Computed values

## dangling bond on a Ga atom bonded to three N, with O added, near the interface of Si<sub>3</sub>N<sub>4</sub> on the polar orientations of GaN, 0.6 Å inside GaN from interface 1, Si<sub>3</sub>N<sub>4</sub>/GaN on the (0001) Ga face
HSE06 results
remark: one site in one model; the passivant also bonds to other atoms; the defect moves or rebonds away from this site; this method missed its lab check
Fermi-contact term A<sub>iso</sub> for N-14, atom of highest spin density, q = 0: 24.2 MHz

## Ga-site vacancy with H added, near the interface of Al<sub>2</sub>SiO<sub>5</sub> on GaN(0001), 3.5 Å inside GaN from interface 1, Al<sub>2</sub>SiO<sub>5</sub>/GaN on the (0001) Ga face
HSE06 results
remark: one site in one model; a broken-symmetry spin state; this method missed its lab check
Fermi-contact term A<sub>iso</sub> for N-14, atom of highest spin density, q = +1: 31.3 MHz

## aluminum vacancy near the interface of (0001)-oriented Al<sub>0.25</sub>Ga<sub>0.75</sub>N with Al<sub>2</sub>O<sub>3</sub>, 6.0 Å into Al<sub>0.25</sub>Ga<sub>0.75</sub>N from interface 1, Ga-polarity (0001) face of Al<sub>0.25</sub>Ga<sub>0.75</sub>N touching Al<sub>2</sub>O<sub>3</sub>, 4 bonds to N
HSE06 results
remark: one site in one model; this method missed its lab check
Fermi-contact term A<sub>iso</sub> for N-14, atom of highest spin density, q = -2: 38.3 MHz

## gallium vacancy in the vicinity of the interface between a pseudomorphic Al<sub>0.25</sub>Ga<sub>0.75</sub>N layer and GaN(0001), depth 1.6 Å in GaN, interface 2 = N-polar (000-1) GaN meeting Al<sub>0.25</sub>Ga<sub>0.75</sub>N, 4 N nearest neighbours
HSE06 results
remark: one site in one model; this method missed its lab check
Fermi-contact term A<sub>iso</sub> for N-14, atom of highest spin density, q = 0: 12.9 MHz

## N on O's site near the interface of amorphous Al2O3 on amorphous InGa3Zn2O8, 1.1 Å into the amorphous InGa3Zn2O8 from interface 1, at a site bonded to 2 Ga + 1 In
HSE06 results
remark: one site in one model; this method missed its lab check
Fermi-contact term A<sub>iso</sub> for N-14, atom of highest spin density, q = 0: 32.7 MHz

## V_O with added N near the a-HfO<sub>2</sub>/a-Al<sub>2</sub>O<sub>3</sub> interface, z = 0.1 Å into amorphous Al<sub>2</sub>O<sub>3</sub>, with z = 0 at interface 1
HSE06 results
remark: one site in one model; this method missed its lab check
Fermi-contact term A<sub>iso</sub> for N-14, atom of highest spin density, q = +2: 26.4 MHz

## an N dangling bond (backed by three Ga) with added F near the interface of SiO2 on the polar faces of Al0.25Ga0.75N, 1.1 Å into the Al0.25Ga0.75N from interface 2, the N face, (000-1), of Al0.25Ga0.75N against SiO2
HSE06 results
remark: one site in one model; the passivant also bonds to other atoms; this method missed its lab check
Fermi-contact term A<sub>iso</sub> for N-14, atom of highest spin density, q = +1: 43.6 MHz

## Ga-site vacancy with H added, near the interface of Al<sub>2</sub>O<sub>3</sub> on GaN(0001), 3.4 Å inside GaN from interface 1, Al<sub>2</sub>O<sub>3</sub>/GaN on the (0001) Ga face
HSE06 results
remark: one site in one model; this method missed its lab check
Fermi-contact term A<sub>iso</sub> for N-14, atom of highest spin density, q = +1: 34.1 MHz

## near-interface N_O in an a-Al<sub>2</sub>O<sub>3</sub>/a-InGaZn<sub>4</sub>O<sub>7</sub> stack, at a depth of 2.2 Å in amorphous InGaZn<sub>4</sub>O<sub>7</sub> from interface 1, 4-fold coordinated by Zn
HSE06 results
remark: one site in one model; this method missed its lab check
Fermi-contact term A<sub>iso</sub> for N-14, atom of highest spin density, q = 0: 25.9 MHz

## N_O-F complex near the a-SiO<sub>2</sub>/a-InGaZnO<sub>4</sub> interface, z = 3.0 Å into amorphous InGaZnO<sub>4</sub>, with z = 0 at interface 1
HSE06 results
remark: one site in one model; its depth differs with its charge; this method missed its lab check
Fermi-contact term A<sub>iso</sub> for N-14, atom of highest spin density, q = +3: 15.7 MHz

## Ga vacancy near the interface between SiO<sub>2</sub> and GaN(1-100), 6.3 Å from interface 1 on the GaN side, site with 4 N neighbors
HSE06 results
remark: one site in one model; the defect moves or rebonds away from this site; this method missed its lab check
Fermi-contact term A<sub>iso</sub> for N-14, atom of highest spin density, q = +4: 62.0 MHz

## N_O-H complex near the a-Al<sub>2</sub>O<sub>3</sub>/a-InGaZnO<sub>4</sub> interface, z = 6.6 Å into amorphous InGaZnO<sub>4</sub>, with z = 0 at interface 2
HSE06 results
remark: one site in one model; this method missed its lab check
Fermi-contact term A<sub>iso</sub> for N-14, atom of highest spin density, q = +1: 34.1 MHz